binary-encounter-Bethe (BEB) theory on Hartree-Fock orbitals with an ωB97M-V threshold run on gaseous GeCl3(OCH2CF3), name: trichloro(2,2,2-trifluoroethoxy)germane (remark: not checked against measurements) finished: Maxwellian electron-impact ionization rate coefficient at Te = 2 eV = 1.4e-16 m³/s, Maxwellian electron-impact ionization rate coefficient at Te = 3 eV = 1.7e-15 m³/s, Maxwellian electron-impact ionization rate coefficient at Te = 5 eV = 1.5e-14 m³/s, Maxwellian electron-impact ionization rate coefficient at Te = 10 eV = 9.7e-14 m³/s
binary-encounter-Bethe (BEB) theory on Hartree-Fock orbitals with an ωB97M-V threshold run on gaseous Hf(OH)4, name: tetrahydroxohafnium (remark: not checked against measurements; Hartree-Fock's electronic state may differ from DFT's) finished: Maxwellian electron-impact ionization rate coefficient at Te = 2 eV = 1.3e-16 m³/s, Maxwellian electron-impact ionization rate coefficient at Te = 3 eV = 1.3e-15 m³/s, Maxwellian electron-impact ionization rate coefficient at Te = 5 eV = 1.1e-14 m³/s, Maxwellian electron-impact ionization rate coefficient at Te = 10 eV = 6.3e-14 m³/s
binary-encounter-Bethe (BEB) theory on Hartree-Fock orbitals with an ωB97M-V threshold run on gaseous MoF4(NH2), name: amidotetrafluoromolybdenum (remark: not checked against measurements; Hartree-Fock's electronic state may differ from DFT's) finished: Maxwellian electron-impact ionization rate coefficient at Te = 2 eV = 6.3e-17 m³/s, Maxwellian electron-impact ionization rate coefficient at Te = 3 eV = 6.1e-16 m³/s, Maxwellian electron-impact ionization rate coefficient at Te = 5 eV = 5.3e-15 m³/s, Maxwellian electron-impact ionization rate coefficient at Te = 10 eV = 3.9e-14 m³/s
binary-encounter-Bethe (BEB) theory on Hartree-Fock orbitals with an ωB97M-V threshold run on gaseous BF3(NH3), name: amminetrifluoroboron (remark: not checked against measurements; its ionization threshold is unsure) finished: Maxwellian electron-impact ionization rate coefficient at Te = 2 eV = 1.6e-17 m³/s, Maxwellian electron-impact ionization rate coefficient at Te = 3 eV = 2.6e-16 m³/s, Maxwellian electron-impact ionization rate coefficient at Te = 5 eV = 3.1e-15 m³/s, Maxwellian electron-impact ionization rate coefficient at Te = 10 eV = 2.7e-14 m³/s
binary-encounter-Bethe (BEB) theory on Hartree-Fock orbitals with an ωB97M-V threshold run on gaseous GeMe3(CH2Ph), name: (benzyl)trimethylgermane (remark: not checked against measurements) finished: Maxwellian electron-impact ionization rate coefficient at Te = 2 eV = 8.9e-16 m³/s, Maxwellian electron-impact ionization rate coefficient at Te = 3 eV = 6.2e-15 m³/s, Maxwellian electron-impact ionization rate coefficient at Te = 5 eV = 3.8e-14 m³/s, Maxwellian electron-impact ionization rate coefficient at Te = 10 eV = 1.9e-13 m³/s
binary-encounter-Bethe (BEB) theory on Hartree-Fock orbitals with an ωB97M-V threshold run on gaseous BCl3(thf), name: trichloro(tetrahydrofuran)boron (remark: not checked against measurements) finished: Maxwellian electron-impact ionization rate coefficient at Te = 2 eV = 3.4e-16 m³/s, Maxwellian electron-impact ionization rate coefficient at Te = 3 eV = 3.3e-15 m³/s, Maxwellian electron-impact ionization rate coefficient at Te = 5 eV = 2.4e-14 m³/s, Maxwellian electron-impact ionization rate coefficient at Te = 10 eV = 1.4e-13 m³/s
binary-encounter-Bethe (BEB) theory on Hartree-Fock orbitals with an ωB97M-V threshold run on gaseous MoFCl4, name: tetrachlorofluoromolybdenum (remark: not checked against measurements; its ionization threshold is unsure; Hartree-Fock's electronic state may differ from DFT's) finished: Maxwellian electron-impact ionization rate coefficient at Te = 2 eV = 2.5e-16 m³/s, Maxwellian electron-impact ionization rate coefficient at Te = 3 eV = 2.4e-15 m³/s, Maxwellian electron-impact ionization rate coefficient at Te = 5 eV = 1.8e-14 m³/s, Maxwellian electron-impact ionization rate coefficient at Te = 10 eV = 1e-13 m³/s
binary-encounter-Bethe (BEB) theory on Hartree-Fock orbitals with an ωB97M-V threshold run on gaseous Rh(SiH3)(CO), name: carbonyl(silyl)rhodium (remark: not checked against measurements; Hartree-Fock's electronic state may differ from DFT's) finished: Maxwellian electron-impact ionization rate coefficient at Te = 2 eV = 5.4e-16 m³/s, Maxwellian electron-impact ionization rate coefficient at Te = 3 eV = 3.6e-15 m³/s, Maxwellian electron-impact ionization rate coefficient at Te = 5 eV = 2e-14 m³/s, Maxwellian electron-impact ionization rate coefficient at Te = 10 eV = 9.6e-14 m³/s
binary-encounter-Bethe (BEB) theory on Hartree-Fock orbitals with an ωB97M-V threshold run on gaseous SnH2(SiH3), name: dihydrido(silyl)tin (remark: not checked against measurements) finished: Maxwellian electron-impact ionization rate coefficient at Te = 2 eV = 6.2e-16 m³/s, Maxwellian electron-impact ionization rate coefficient at Te = 3 eV = 3.8e-15 m³/s, Maxwellian electron-impact ionization rate coefficient at Te = 5 eV = 2e-14 m³/s, Maxwellian electron-impact ionization rate coefficient at Te = 10 eV = 8.7e-14 m³/s
binary-encounter-Bethe (BEB) theory on Hartree-Fock orbitals with an ωB97M-V threshold run on gaseous Cd(OH), name: hydroxocadmium (remark: not checked against measurements) finished: Maxwellian electron-impact ionization rate coefficient at Te = 2 eV = 3.1e-16 m³/s, Maxwellian electron-impact ionization rate coefficient at Te = 3 eV = 1.9e-15 m³/s, Maxwellian electron-impact ionization rate coefficient at Te = 5 eV = 9.7e-15 m³/s, Maxwellian electron-impact ionization rate coefficient at Te = 10 eV = 4.4e-14 m³/s
binary-encounter-Bethe (BEB) theory on Hartree-Fock orbitals with an ωB97M-V threshold run on gaseous ZrCp(OH)3, name: (cyclopentadienyl)trihydroxozirconium (remark: not checked against measurements; Hartree-Fock's electronic state may differ from DFT's) finished: Maxwellian electron-impact ionization rate coefficient at Te = 2 eV = 5.3e-16 m³/s, Maxwellian electron-impact ionization rate coefficient at Te = 3 eV = 3.9e-15 m³/s, Maxwellian electron-impact ionization rate coefficient at Te = 5 eV = 2.4e-14 m³/s, Maxwellian electron-impact ionization rate coefficient at Te = 10 eV = 1.3e-13 m³/s
binary-encounter-Bethe (BEB) theory on Hartree-Fock orbitals with an ωB97M-V threshold run on gaseous InFCl2, name: dichlorofluoroindium (remark: not checked against measurements) finished: Maxwellian electron-impact ionization rate coefficient at Te = 2 eV = 9.8e-17 m³/s, Maxwellian electron-impact ionization rate coefficient at Te = 3 eV = 1.2e-15 m³/s, Maxwellian electron-impact ionization rate coefficient at Te = 5 eV = 9.8e-15 m³/s, Maxwellian electron-impact ionization rate coefficient at Te = 10 eV = 5.9e-14 m³/s
binary-encounter-Bethe (BEB) theory on Hartree-Fock orbitals with an ωB97M-V threshold run on gaseous B(CO), name: carbonylboron (remark: not checked against measurements) finished: Maxwellian electron-impact ionization rate coefficient at Te = 2 eV = 1.4e-16 m³/s, Maxwellian electron-impact ionization rate coefficient at Te = 3 eV = 1e-15 m³/s, Maxwellian electron-impact ionization rate coefficient at Te = 5 eV = 6.2e-15 m³/s, Maxwellian electron-impact ionization rate coefficient at Te = 10 eV = 3.1e-14 m³/s
binary-encounter-Bethe (BEB) theory on Hartree-Fock orbitals with an ωB97M-V threshold run on gaseous Ru(NH2)3, name: triamidoruthenium (remark: not checked against measurements; Hartree-Fock's electronic state may differ from DFT's) finished: Maxwellian electron-impact ionization rate coefficient at Te = 2 eV = 4.7e-16 m³/s, Maxwellian electron-impact ionization rate coefficient at Te = 3 eV = 3.3e-15 m³/s, Maxwellian electron-impact ionization rate coefficient at Te = 5 eV = 1.9e-14 m³/s, Maxwellian electron-impact ionization rate coefficient at Te = 10 eV = 9.4e-14 m³/s
binary-encounter-Bethe (BEB) theory on Hartree-Fock orbitals with an ωB97M-V threshold run on gaseous ZnEt2(SMe2), name: (dimethyl sulfide)diethylzinc (remark: not checked against measurements) finished: Maxwellian electron-impact ionization rate coefficient at Te = 2 eV = 7.9e-16 m³/s, Maxwellian electron-impact ionization rate coefficient at Te = 3 eV = 5.5e-15 m³/s, Maxwellian electron-impact ionization rate coefficient at Te = 5 eV = 3.3e-14 m³/s, Maxwellian electron-impact ionization rate coefficient at Te = 10 eV = 1.7e-13 m³/s
binary-encounter-Bethe (BEB) theory on Hartree-Fock orbitals with an ωB97M-V threshold run on gaseous Ag(allyl), name: (allyl)silver (remark: not checked against measurements; Hartree-Fock's electronic state may differ from DFT's) finished: Maxwellian electron-impact ionization rate coefficient at Te = 2 eV = 8.5e-16 m³/s, Maxwellian electron-impact ionization rate coefficient at Te = 3 eV = 4.6e-15 m³/s, Maxwellian electron-impact ionization rate coefficient at Te = 5 eV = 2.3e-14 m³/s, Maxwellian electron-impact ionization rate coefficient at Te = 10 eV = 1e-13 m³/s